Simulation summary

r2SCAN+rVV10 run on β-Si3N4(0001) with 6.0 NH2 and 6.0 NH per nm², reaction N-Ta(NH2)(NMe2)3* + NH3 → N-Ta(NH2)2(NMe2)2* + HNMe2 (co-reactant's ligand exchange; following N-H* + Ta(NMe2)5 → N-Ta(NMe2)4* + HNMe2 and then N-Ta(NMe2)4* + NH3 → N-Ta(NH2)(NMe2)3* + HNMe2; the grafted Ta is bonded to one NH of the surface), 1.50 nm² cell (remark: charges from the smooth valence density) finished: effective Bader charge at the TS geometry of the Ta atom taking part in the reaction = 2.67 e, effective Bader charge at the TS geometry of the H atom taking part in the reaction = 0.50 e